formula  symmetry  theory  compression modulus [GPa]
Pd2InPb3  Fmm2  GGA-PBEsol  81